{"compound": "β-Si3N4(0001) with 6.0 OH and 6.0 NH per nm²", "system": "reaction N-H* + Ru(EtCp)(NC4H4) → N-Ru(EtCp)* + pyrrole (Ru(EtCp)(NC4H4) = (ethylcyclopentadienyl)(pyrrolyl)ruthenium), 1.50 nm² cell", "method": "r2SCAN+rVV10", "remark": "other bonds change too; the slab has a lower form", "r(Ru–N) for the bond formed, product structure [angstrom]": 2.42}
{"compound": "AlN(0001) surface terminated by NH2 on three quarters of the top Al and by NH3 on the remaining quarter", "system": "reaction Ru(chd)(CO)3 → Ru(chd)(CO)2* + CO (Ru(chd)(CO)3 = tricarbonyl(1,3-cyclohexadiene)ruthenium), 1.00 nm² periodic slab model", "method": "r2SCAN+rVV10", "remark": "the polar slab has an unscreened field", "r(Ru–N) for the bond formed, product structure [angstrom]": 2.34}